We ran r²SCAN+SOC on monoclinic C6H5OF (P2_1, monoclinic) and found that its valence-band spin splitting Δ_v is 0.00 meV and its magnitude of the conduction-band spin splitting is 0.00 meV. When Ba4NpSe6 (R-3c) is calculated with r²SCAN+rVV10, the minimum neptunium–selenium bond distance d_min is 2.83 Å and the minimum barium–selenium bond distance d_min is 3.24 Å. When orthorhombic CaYSi2 (Amm2, orthorhombic) is calculated with r2SCAN meta-GGA, the elastic stiffness constant C11 is 166 GPa, the elastic stiffness constant C12 is 46.2 GPa, the elastic stiffness constant C13 is 24.2 GPa, the elastic stiffness constant C22 is 138 GPa, the elastic stiffness constant C23 is 38.0 GPa and the elastic stiffness constant C33 is 147 GPa. When cubic Mn2Pt6B (Fm-3m, cubic) is calculated with r2SCAN meta-GGA, the elastic stiffness constant C11 is 293 GPa, the elastic stiffness constant C12 is 180 GPa and the elastic stiffness constant C44 is 58.6 GPa.